Computed values

amorphous HfO2 with 6.7 OH per nm², reaction O-H* + LaCp3 → O-La(C5H5)2* + CpH (LaCp3 = tris(cyclopentadienyl)lanthanum) at a full inhibitor layer of aniline (bound by aniline + OH* → C6H6N* + H2O; 4.2 per nm²), 1.19 nm² cell, gas at 10 Pa by transition-state theory on optB88-vdW//r2SCAN+rVV10 (remark: not checked against measurements; a surface atom is drawn up, over an unknown barrier; an unconfirmed saddle; one patch of a glass that a learned potential made; with estimated vibrations) -> log10(r_net / s⁻¹) per site at 150 °C, competing reactions neglected -19.0, log10(r_net / s⁻¹) per site at 250 °C, competing reactions neglected -15.8, log10(r_net / s⁻¹) per site at 350 °C, competing reactions neglected -13.6